Crystal  Symmetry  System  Method  Remark  Surface energy [J/m2]
(100)-oriented Ta$_{5}$Pt surface  C2/m, no. 12  14.4 Å film  SG4  doubtful: it includes the strain energy of another functional's geometry  3.72
(11-20)-oriented MgZn$_{2}$N$_{2}$ surface  P-3m1, no. 164  8.3 Å film  WC  -  2.09
Pt2GaSi  P21/m  (001) surface, 6.2 Å film  DFT-HSE06  doubtful: it includes the strain energy of another functional's geometry  1.35
(11-20)-oriented BaGaAl surface  P-6m2, no. 187  13.3 Å film  MACE-MPA-0 (machine-learned potential)  -  0.70